DFT results

(100) ScF₃ at the fivefold site, top Sc atom (originally bonded to 5 F) carrying 2 OiPr (the surface has 2 F fewer), 1.62 nm² cell by r2SCAN+rVV10 (remark: a state may be metastable; includes a rearrangement of the surface) => atoms-in-molecules (AIM) Bader charge of Sc 2.23 e, Σq_Bader over the ligands -1.29 e, outward relaxation of the Sc atom 0.06 Å, shortest scandium–surface bond length 2.02 Å, no. of Sc-surface bonds left 4